Q: What does PBEsol ΔSCF on r²SCAN geometries give for a Hf atom (bonded to 6 O at 1.97 to 2.48 Å and 1 N at 2.54 Å; bonded to the added O; 2.6 Å into the monoclinic HfO2(010) from the electrode's outer plane) at interstitial O (4.1 Å into the monoclinic HfO2(010) from the electrode's outer plane) in a stack of MIM structure with a monoclinic HfO$_2$(010) dielectric and TiN(001) electrodes (remark: atoms' shifts narrowly missed their lab check; one small model of the interface; the stack has a lower, rebuilt form; includes a wider rearrangement of the stack; atoms move off their sites; the oxide's binding energies are probably too high)?
A: The ΔE$_B$(Hf 4f) relative to HfF$_4$ vapor (solid referred to the Fermi level, vapor to the vacuum level) is -8.47 eV.

Q: What does PBEsol ΔSCF on r²SCAN geometries give for a Hf atom (bonded to 7 O at 1.97 to 2.34 Å; bonded to the added O; 2.8 Å into the monoclinic HfO2(010) from the electrode's outer plane) at interstitial O (3.8 Å into the monoclinic HfO2(010) from the electrode's outer plane) in a stack of monoclinic HfO2(010) between Mo(110) electrodes with 5.6 more O per nm² (remark: atoms' shifts narrowly missed their lab check; one small model of the interface; includes a wider rearrangement of the stack; atoms move off their sites; a final state screened by an electron from the metal, up to 1 eV under the poorly screened one; the oxide's binding energies are probably too high)?
A: The ΔE$_B$(Hf 4f) relative to HfF$_4$ vapor (solid referred to the Fermi level, vapor to the vacuum level) is -8.74 eV.